Calculated properties

Compound; Symmetry; Theory; Result
Ag1 Al1 Ir1 La2; P2_1/m, no. 11; DFT-r2SCAN; "V_zz(Ag) 10.3 ×10²¹ V/m²; (V_xx − V_yy)/V_zz at the Ag site 0.27; V_zz(Al) -2.67 ×10²¹ V/m²; (V_xx − V_yy)/V_zz at the Al site 0.21; unsigned quadrupole coupling constant (QCC) of Al 9.47 MHz; highest pure quadrupole resonance frequency of aluminum 2.81 MHz"
Nb1 Ni2 Sn1; P6_3/mmc, no. 194; DFT-r2SCAN; "3d orbital population per Ni atom (occupied states) 8.9; band center ε_3d − E_F of occupied Ni states -2.26 eV; 4d orbital population per Nb atom (occupied states) 4.3; band center ε_4d − E_F of occupied Nb states -2.68 eV; 5s orbital population per Sn atom (occupied states) 1.3; band center ε_5s − E_F of occupied Sn states -8.76 eV"
Cr1 Te6 V2; C2/m, no. 12; r2SCAN+rVV10; "Cr 3d partial density of states at the Fermi level per eV per Cr atom 0.22; V 3d partial density of states at the Fermi level per eV per V atom 0.70; Te 5s partial density of states at the Fermi level per eV per Te atom 0.007; Te 5p partial density of states at the Fermi level per eV per Te atom 0.32"
Ba2 Fe2 Li1 N3; C2/c, no. 15; DFT-r2SCAN; site-averaged Fe spin moment (incl. induced contributions) 2.93 μ_B
Hf1 Rh1 Sc1 Zr1; P4mm, no. 99; DFT-r2SCAN; "lightness in the CIE L*a*b* color space 79; CIELAB a* -1; color parameter b* 7; CIELAB chroma C* 7"
Au8Sn2Si; C2/m; DFT-r2SCAN; "hyperbolic bandwidth 0.00 eV; average interband ε₂ between 800 and 2500 nm 60"
Np2 O6 Pu1; Immm, no. 71; DFT-r2SCAN; "m_h* along b 29 m0; m*_h,∥c 43 m0"
Ba1 Br8 Mg1 Zn2; P-3, no. 147; r2SCAN+rVV10 shifted to the HSE06 gap; "refractive index in the long-wavelength limit 1.91; ε_inf 3.65; 589 nm refractive index 1.95; long-wavelength refractive-index anisotropy 0.019; double refraction for 589 nm light 0.022; ν_d 30"
Ge2 P1 Ru3 Sc3; P-62m, no. 189; DFT-r2SCAN; "mean Bader basin volume V_Bader of Sc 10.2 Å3; mean Bader basin volume V_Bader of Ru 18.7 Å3; mean Bader basin volume V_Bader of Ge 20.5 Å3; mean Bader basin volume V_Bader of P 13.6 Å3"
Ba2 Mg1 Sb2; Ibam, no. 72; r2SCAN+rVV10; "shear modulus 17.2 GPa; modulus of elasticity in tension 44.3 GPa; Poisson ratio 0.29; mass per unit volume 4.81 g/cm³; bulk modulus of elasticity 34.7 GPa; universal anisotropy 0.34"
Ir1 Rh4 V5; P4/mmm, no. 123; DFT-r2SCAN; "real part of the dielectric constant at a wavelength of 633 nm 2.6; dielectric loss factor ε″ at 633 nm wavelength 44"
Cu2 O9 Pb1 Se3; P-1, no. 2; r2SCAN+U; net magnetization 0.00 μB per atom
C6H18FeHgN4Sb2Se5; P-1, no. 2; r2SCAN+rVV10 shifted to the HSE06 gap; "refractive index in the long-wavelength limit 2.31; ε_inf 5.35; 589 nm refractive index 2.51; long-wavelength refractive-index anisotropy 0.252; double refraction for 589 nm light 0.377; E_onset (direct absorption, α = 1/μm) 2.44 eV"
O25 Ta4 Y10; Pm, no. 6; r2SCAN shifted to the HSE06 gap; "E_onset (direct absorption, α = 1/μm) 5.20 eV; calculated offset of the absorption onset above the band gap 0.27 eV; E_onset (direct absorption, α = 10/μm) 5.73 eV; coefficient of direct absorption for 589 nm light 0.00 per μm; maximum theoretical PV efficiency for a 0.5-micrometer-thick absorber (direct absorption only) 0.0 %"
C2 La1 Mn2; I4/mmm, no. 139; DFT-r2SCAN; "lightness in the CIE L*a*b* color space 74; CIELAB a* 3; color parameter b* 11; CIELAB chroma C* 11"
Ba5 Mo2 O10; Cc, no. 9; r2SCAN+U; "linear pressure coefficient of E_g -11.6 meV/GPa; calculated volumetric deformation potential of the energy gap 0.87 eV; calculated change in the smallest direct energy gap per unit volumetric strain 0.46 eV; d ln μ/d ln V of the magnetic moment μ 0.38; bulk modulus of elasticity 74.9 GPa"
In2Sn2O7; Fd-3m; DFT-r2SCAN; r2SCAN E_g w/o SOC 1.08 eV
Ag1 Au3 Y2 Zn4; P-4m2, no. 115; DFT-r2SCAN; ρλ along the worst axis 19.3 ×10⁻¹⁶ Ω m²
Cu2 Sn1 Ti1; P4/mmm, no. 123; DFT-r2SCAN; "reflectance dip wavelength 540 nm; reflectivity at the dip wavelength 39 %"
Cl6 Sr1 U1; R-3, no. 148; r2SCAN+U; net magnetization 0.25 μB per atom
VMoRh6; P-6m2; DFT-r2SCAN; "Bader partial charge averaged over V sites 1.29 e; Bader partial charge averaged over Mo sites 1.02 e; Bader partial charge averaged over Rh sites -0.39 e"
As2 Cu4 O9; P-1, no. 2; DFT-r2SCAN; "m*_DOS (electrons) 4.9 m0; CB effective density of states at 300 K 2.8e+20 cm^-3; energy separation to the next conduction band of the same spin 0.04 eV; effective mass of a hole (m*_h) 15 m0; hole DOS effective mass 13 m0; N_V (300 K) 1.2e+21 cm^-3"
Ca1 F6 Hg1 K2; P2_1/c, no. 14; r2SCAN shifted to the HSE06 gap; "refractive index in the long-wavelength limit 1.49; ε_inf 2.21; 589 nm refractive index 1.50; long-wavelength refractive-index anisotropy 0.001; double refraction for 589 nm light 0.001; ν_d 64"
Er1 Na1 O8 S2; P2_1/m, no. 11; DFT-r2SCAN; bulk modulus B_0 43 GPa